Calculated properties

[r2SCAN] tetragonal bismuth oxytelluride (Bi2O2Te) (space group I4/mmm, No. 139): mean atomic volume = 20 Å^3/atom
[r²SCAN+D3(BJ)] tetragonal Ca-Zn-Al compound CaZn3Al(100) slab (space group I4mm, No. 107), 6.2 Å thick: work function = 3.7 eV
[HSE06] Heusler TaCo2Al(110) slab, 8.3 Å thick: magnetization M = 0.5 μB/atom
[r2SCAN] tetragonal Ta-Mo-Mn-Ru compound TaMo5Mn2Ru4 (space group I4mm, No. 107): calculated energy gap = 0.0 eV
[HSE06] KGeNO (space group Pca21), (100) surface, 8.6 Å film: calculated energy gap = 3.6 eV
[HSE06] monoclinic Mg-Pd-Au-Zn compound Mg2Pd3AuZn10 (space group Cm, No. 8): heat of formation = -0.4 eV per atom
[r²SCAN+SOC] orthorhombic Zr2Hf4SeS (space group Amm2, No. 38): calculated energy gap = 0.0 eV
[HSE06] orthorhombic Na3AlAs2 (sodium aluminum arsenide) (space group Ibam, No. 72), neutral missing aluminum atom, 48-atom simulation cell: average outward movement of the atoms coordinating the defect site = 0.024 Å, largest atomic shift in the host crystal = 0.192 Å
[HSE06] tetragonal Sr2Ca2SbBiO (space group I4mm, No. 107), substitutional arsenic impurity at the bismuth site, 1-in-5 replacement: calculated widest gap in the density of states around E_F = 1.410 eV, calculated E_LUMO − E_HOMO = 1.410 eV
[HSE06] TaWC2 (tantalum tungsten carbide), film with its surfaces parallel to the (11-20) planes, around 7 Å in thickness: calculated energy gap = 0.0 eV
[v2-sregTM] tetragonal Ti-Ni-Al compound TiNi2Al5 (space group I4/mmm, No. 139): electronic density of states near the Fermi level (within about 0.4 eV) = 0.324 states/eV per atom
[optB88-vdW] Ba4ZnAl (space group P4/mmm), neutral Ba interstitial, 24-atom cell, from the pure elements (remark: doubtful: it includes the strain energy of another functional's geometry): formation enthalpy = 1.1 eV